With r²SCAN, we obtain for an In atom (bonded to 6 O; 3.56 Å from the defect) at an O vacancy (charge +2; the missing O was bonded to 3 In; nearest metals In at 2.3 Å, In at 2.4 Å, In at 3.0 Å, Ga at 3.5 Å and In at 3.6 Å) in amorphous InGaZnO4 of low density (5.53 g/cm³) (remark: such values missed their lab check, which had only other elements; a learned potential made the glass; includes a lasting rearrangement of the glass) a ¹¹⁵In NMR quadrupolar coupling parameter C_Q of -197 MHz and a quadrupole asymmetry parameter η of 0.58.